Formula	Space group	Method	Result
K17Fe5O16	Cm, #8	r2SCAN+U	K 3p orbital occupancy per atom 5.9; occupied K 3p band center relative to the valence band maximum -13.41 eV; Fe 3d orbital occupancy per atom 5.8; occupied Fe 3d band center relative to the valence band maximum -4.82 eV; O 2p orbital occupancy per atom 5.3; occupied O 2p band center relative to the valence band maximum -1.80 eV
K2CoSiO4	Pca21, #29	r2SCAN+U	K 3p orbital occupancy per atom 6.0; occupied K 3p band center relative to the valence band maximum -12.96 eV; Co 3d orbital occupancy per atom 7.2; occupied Co 3d band center relative to the valence band maximum -2.50 eV; Si 3p orbital occupancy per atom 0.9; occupied Si 3p band center relative to the valence band maximum -4.44 eV
C12H36Br8N6O2Pd3	P-1, #2	r2SCAN+rVV10	electron effective mass 3.60 mₑ
MgAg2Sb	I4/mmm	r2SCAN	volume 20.0 Å^3/atom
NbPd5P	P4/mmm, #123	r2SCAN	magnetization 0.032 T; spin polarization at the Fermi level 21 %
La12Ni6Ge	Im-3, #204	r2SCAN	interband imaginary permittivity ε″ at 0.5 eV 80; interband imaginary permittivity ε″ at 0.75 eV 57; interband imaginary permittivity ε″ at 1 eV 47; interband imaginary permittivity ε″ at 1.25 eV 36; interband imaginary permittivity ε″ at 1.5 eV 26; interband imaginary permittivity ε″ at 2 eV 17
BaLaPtTe3	Cmcm, #63	r2SCAN+rVV10	unsigned quadrupole coupling constant (QCC) of La 9.58 MHz; position of the highest-frequency peak in the lanthanum NQR spectrum 1.95 MHz
Nb3Co3C	Fd-3m, #227	r2SCAN	plasma frequency 2.66 eV; root-mean-square Fermi velocity 2.06 ×10⁵ m/s; ρλ 16.8 ×10⁻¹⁶ Ω m²; degree of transport spin polarisation 56 %
Fr2FeSe2	Ibam, #72	r2SCAN+rVV10	main component Vzz of the EFG tensor at Fr -10.9 ×10²¹ V/m²; EFG asymmetry (Fr) 0.07; main component Vzz of the EFG tensor at Fe -0.54 ×10²¹ V/m²; EFG asymmetry (Fe) 0.67; main component Vzz of the EFG tensor at Se -5.38 ×10²¹ V/m²; EFG asymmetry (Se) 0.48
Cs2PaOCl5	I4mm, #107	r2SCAN shifted to the HSE06 gap+SOC	refractive index perpendicular to the c axis at 589 nm 1.71; refractive index for 589 nm light polarised parallel to the c-axis 1.72
Hf3TiN	Pm-3m, #221	r2SCAN	real dielectric function ε1(633 nm) -2.0; imaginary permittivity ε″ at 633 nm 14
Cu2Te2Se5	C2/m, #12	HSE06	calculated bandgap 0.00 eV
TmAgSn	P63mc, #186	r2SCAN	lightness (L*) 80; CIELAB a* -1; CIE b* 8; chroma C* 8
CaRh4As3	P4/mmm, #123	r2SCAN	E_f -0.74 eV/atom
Rh2CdGa	P4/mmm, #123	r2SCAN	reflectance at 450 nm 52 %; reflectance at 550 nm 53 %; reflectance at 633 nm 54 %; reflectance at 650 nm 54 %
MgZn2-type DyRe2	-	r2SCAN	reflectance at 450 nm 55 %; reflectance at 550 nm 60 %; reflectance at 633 nm 65 %; reflectance at 650 nm 66 %
MgMnSn4	I4/mcm	r2SCAN	unsigned quadrupole coupling constant (QCC) of Mn 12.3 MHz; position of the highest-frequency peak in the manganese NQR spectrum 3.70 MHz; main component Vzz of the EFG tensor at Sn -10.8 ×10²¹ V/m²; EFG asymmetry (Sn) 0.51
TlCuUS3	Cmcm, #63	r2SCAN	effective hole mass along the crystallographic c axis 4.8 mₑ; mh* (∥ a) 8.0 mₑ
ScMoN2	R-3m, #166	r2SCAN	main component Vzz of the EFG tensor at Sc 0.53 ×10²¹ V/m²; EFG asymmetry (Sc) 0.26; unsigned quadrupole coupling constant (QCC) of Sc 2.80 MHz; position of the highest-frequency peak in the scandium NQR spectrum 0.595 MHz; main component Vzz of the EFG tensor at Mo -3.69 ×10²¹ V/m²; EFG asymmetry (Mo) 0.25
Rb3Th2NpN6	C2/m, #12	HSE06	calculated smallest valence-to-conduction band separation at the same k-point 2.12 eV; bandgap calculated with spin–orbit coupling (SOC) 1.82 eV; calculated direct band gap with SOC 1.82 eV
ordered Cs2Te0.5S0.5	P4/mmm, #123	r2SCAN+rVV10	volume 50.5 Å^3/atom
BaPtSn2Si	I4mm, #107	r2SCAN	real dielectric function ε1(633 nm) 6.0; imaginary permittivity ε″ at 633 nm 21
Cs2AgNbS4	Fddd	HSE06	calculated bandgap 3.17 eV
Cr4Mn5	I4/mmm, #139	r2SCAN	Cr 3d orbital occupancy per atom 5.0; EF-referenced center of mass of the occupied Cr 3d partial DOS -2.51 eV; Mn 3d orbital occupancy per atom 5.6; EF-referenced center of mass of the occupied Mn 3d partial DOS -3.46 eV